DFT results

DFT-PBE predicts that a (110)-oriented film of indium antimonide (thickness: approx. 9 Å) has an ionization potential of 4.60 eV.
DFT-PBEsol gives the (010) surface of Al5PAs4 in Cm (4.0 Å film) an ionization potential of 5.72 eV.
RPBE+D3 predicts that the (11-20) surface of Al3P2As in P3m1 (5.9 Å film) has an ionization potential of 5.41 eV.
DFT (LDA) predicts that the (11-20) surface of Hg2STe in P3m1 (8.8 Å film) has an ionization potential of 5.51 eV.
PBEsol+D3(BJ) gives Al3As3GaP(010) in Cm (slab thickness = 6.0 Å) an ionization potential of 5.31 eV.
DFT-PBE predicts that a (11-20) slab of GaAlP2 (gallium aluminum phosphide) in P3m1 (slab thickness = 3.9 Å) has an ionization potential of 5.87 eV.
PBE0@PBE predicts that the (100) surface of beta-Ga2O3 in C2/m (6.0 Å film) has an ionization potential of 8.79 eV.
DFT (LDA) gives perovskite calcium manganite(100) in Pnma (slab thickness = 10.7 Å) (remark: not the ground state) an ionization potential of 5.83 eV.
DFT-r2SCAN predicts that lithium niobite(11-20) in P63/mmc (slab thickness = 7.2 Å) has an ionization potential of 3.02 eV.
PBE+D3 gives chalcopyrite zinc germanium phosphide(110) (slab thickness = 3.9 Å) an ionization potential of 5.68 eV.
DFT-PBE gives ferroelectric lithium niobate(11-20) (slab thickness = 7.7 Å) an ionization potential of 7.15 eV.
HSEsol gives a neutral Se monovacancy in a sheet of AsGeSe (24-site supercell) (remark: doubtful) an ionization potential of 6.25 eV.